{"compound": "Ni2ZrTe3", "space_group": "P21/m", "method": "r2SCAN+rVV10", "nickel 3d density of states at the Fermi energy per eV per nickel atom": 1.03, "zirconium 4d density of states at the Fermi energy per eV per zirconium atom": 0.49, "tellurium 5s density of states at the Fermi energy per eV per tellurium atom": 0.013, "tellurium 5p density of states at the Fermi energy per eV per tellurium atom": 0.48}